{"formula": "hydroxylated wz-ZnO(0001) (5.6 μ-OH nm⁻²)", "case": "Zn atom (in C2H5OZn; bonded to O, and to 2 O of the surface) of the adsorbed product of the step O-ZnEt* + H2O2 → O-Zn(OEt)* + H2O (earlier: ZnEt2 binds at O-H and loses Et as C2H6), areal coverage of 0.92 per square nanometer", "xc": "HSE06 ΔSCF on r2SCAN+rVV10 geometries", "remark": "not checked against measurements; the slab has an unscreened polarization field; the product may have lower forms", "core-level Zn 2p3/2 binding-energy shift (relative to Zn bonded to 2 C in gaseous ZnEt2) [eV]": -3.87}